First-principles data

Crystal & Symmetry & Theory & Result \\
\hline
LaAu2Al2 & I4/mmm, tetragonal & r2SCAN & unscreened Drude plasma energy 5.27 eV; minimum unscreened plasma energy over polarizations 4.32 eV; lowest bulk plasmon energy 13.15 eV; plasmonic quality factor −ε_1/ε_2 at 633 nm 0.21; total solar absorptance of an opaque surface 38 %; fraction of daylight transmitted by a 10-nm-thick film 26 % \\
NbPtGa & P63/mmc & r2SCAN & resistivity–mean free path product along the worst axis 16.3 ×10⁻¹⁶ Ω m² \\